Computed values

RuCoAl2 in P4/mmm, -2.4% biaxial strain in the (001) plane / SevenNet-l3i5 (machine-learned potential) / total energy per atom referenced to zero strain: 15.02 meV/atom / avg. in-plane stress (+ = tension): -7.978 GPa
CuAu-ordered GaAs0.5P0.5, +3% (001) biaxial strain / PBE / total energy per atom referenced to zero strain: 13.42 meV/atom / avg. in-plane stress (+ = tension): 3.213 GPa
SnSi5C6 in R3, ε = -2.25% along [1-100], all other strain components zero / GFN1-xTB (tight binding) / total energy per atom referenced to zero strain: 6.945 meV/atom / uniaxial tensile stress (negative in compression): -8.712 GPa
CrMoC2 in R-3m, -2% (0001) biaxial strain / MACE-MPA-0 (machine-learned potential) / total energy per atom referenced to zero strain: 11.57 meV/atom / avg. in-plane stress (+ = tension): -10.04 GPa
ZrTiN2O in Cm, +1.6% uniaxial strain along [100], other dimensions held / MACE-MPA-0 (machine-learned potential) / total energy per atom referenced to zero strain: 2.338 meV/atom / uniaxial tensile stress (negative in compression): 4.002 GPa
rock-salt PbSe in Fm-3m, -1% (111) biaxial strain / LDA / total energy per atom referenced to zero strain: 1.438 meV/atom / avg. in-plane stress (+ = tension): -0.795 GPa
WPb2 in P6222, +2% biaxial strain parallel to (0001), zero out-of-plane strain / EAM (force field) / total energy per atom referenced to zero strain: 14.77 meV/atom / avg. in-plane stress (+ = tension): 4.353 GPa
Ti2N2ClBr in Pmm2, -1.5% (001) biaxial strain / PBE+D3(BJ) / total energy per atom referenced to zero strain: 6.155 meV/atom / avg. in-plane stress (+ = tension): -3.771 GPa
HfPtS4 in P2/m, +0.8% uniaxial strain along [001] / MACE-MPA-0+D3(BJ) (machine-learned potential) / total energy per atom referenced to zero strain: 0.328 meV/atom / uniaxial tensile stress (negative in compression): 0.650 GPa
Si2GeO6 in C2, -1.5% (001) biaxial strain / rigid-ion Morse (force field) / total energy per atom referenced to zero strain: 1.494 meV/atom / avg. in-plane stress (+ = tension): -1.185 GPa
FeNiSi2 in Pmn21, -1.5% (001) biaxial strain / PET-OMat-S (machine-learned potential) / total energy per atom referenced to zero strain: 5.594 meV/atom / avg. in-plane stress (+ = tension): -5.106 GPa
ordered In0.5Al0.5Sb in P3m1, +2.4% (0001) biaxial strain / SevenNet-0 (machine-learned potential) / total energy per atom referenced to zero strain: 7.913 meV/atom / avg. in-plane stress (+ = tension): 1.604 GPa
Bi2Te3, nanosheet, +2% in-plane biaxial strain / PW91 / total energy per atom referenced to zero strain: 5.903 meV/atom / average in-plane stress σ2D (+ tensile, − compressive): 1.238 N/m
BaZnAsF in P4/nmm, -2.4% uniaxial strain along [100], other dimensions held / PET-OMAD-S+D3(BJ) (machine-learned potential) / total energy per atom referenced to zero strain: 4.397 meV/atom / uniaxial tensile stress (negative in compression): -2.994 GPa
GaAlAsBi in I212121, -1% (001) biaxial strain / PBEsol / total energy per atom referenced to zero strain: 1.434 meV/atom / avg. in-plane stress (+ = tension): -0.808 GPa
CdMg4O5 in I-4m2, -2.4% biaxial strain in the (001) plane / SCAN / total energy per atom referenced to zero strain: 4.512 meV/atom / avg. in-plane stress (+ = tension): -2.460 GPa
HfTaMoC3 in C2/c, +1% uniaxial strain along [010] / PET-MAD-S 1.6 (machine-learned potential) / total energy per atom referenced to zero strain: 1.158 meV/atom / uniaxial tensile stress (negative in compression): 3.239 GPa
YSi2TaO8 in I-4m2, strained +4.5% in shear between [001] and [110] / PBEsol / total energy per atom referenced to zero strain: 6.533 meV/atom / τ_shear: 4.248 GPa
body-centered cubic Ta, +1.5% (110) biaxial strain / optB88-vdW (remark: doubtful) / total energy per atom referenced to zero strain: 6.852 meV/atom
In4Ga2P3As3 in Cm, -2.25% uniaxial strain along [001] / MACE-MPA-0 (machine-learned potential) / total energy per atom referenced to zero strain: 3.147 meV/atom / uniaxial tensile stress (negative in compression): -1.726 GPa
MnCuCd2 in P4/mmm, +2.4% biaxial strain parallel to (001), zero out-of-plane strain / MACE-MPA-0 (machine-learned potential) / total energy per atom referenced to zero strain: 9.452 meV/atom / avg. in-plane stress (+ = tension): 3.508 GPa
Ti2Pt2SiGe in P-4m2, -2.4% uniaxial deformation along [100] / r²SCAN / total energy per atom referenced to zero strain: 6.139 meV/atom / uniaxial tensile stress (negative in compression): -4.665 GPa
Ca2NI in R-3m, ε = -3% along [11-20], all other strain components zero / PBEsol / total energy per atom referenced to zero strain: 8.067 meV/atom / uniaxial tensile stress (negative in compression): -4.021 GPa
YScInN3 in P3m1, +0.8% biaxial strain in the (10-10) plane / PET-OMat-S (machine-learned potential) / total energy per atom referenced to zero strain: 1.645 meV/atom / avg. in-plane stress (+ = tension): 2.507 GPa
ordered Ge0.125Si0.875 in P-43m, -1.2% (001) biaxial strain / PET-MAD-S 1.6 (machine-learned potential) / total energy per atom referenced to zero strain: 2.609 meV/atom / avg. in-plane stress (+ = tension): -1.769 GPa
cubic KTaO3, +3% uniaxial deformation along [110] / PBEsol (remark: doubtful) / total energy per atom referenced to zero strain: 9.615 meV/atom
ordered Sn0.25Si0.75 in Fmm2, +3% uniaxial deformation along [001] / GFN1-xTB (tight binding) / total energy per atom referenced to zero strain: 4.823 meV/atom / uniaxial tensile stress (negative in compression): 2.045 GPa
Al3AsSb2 in P3m1, +1.5% (11-20) biaxial strain / PBEsol (remark: doubtful: it includes the strain energy of another functional's geometry) / total energy per atom referenced to zero strain: 11.39 meV/atom
Al3PN2 in Cmc21, -4.5% uniaxial strain along [001] / CHGNet 0.3.0 (machine-learned potential) / total energy per atom referenced to zero strain: 8.772 meV/atom / uniaxial tensile stress (negative in compression): -4.403 GPa
Sn3SeTe2 in P-3m1, -2.25% biaxial strain in the (0001) plane, other dimensions held / PBE / total energy per atom referenced to zero strain: 10.58 meV/atom / avg. in-plane stress (+ = tension): -2.515 GPa
zinc-blende GaSb, +2% uniaxial deformation along [001] / r²SCAN / total energy per atom referenced to zero strain: 2.198 meV/atom / uniaxial tensile stress (negative in compression): 1.345 GPa
LaCu2InO4 in C2/m, +2% (001) biaxial strain / r²SCAN / total energy per atom referenced to zero strain: 6.072 meV/atom / avg. in-plane stress (+ = tension): 3.085 GPa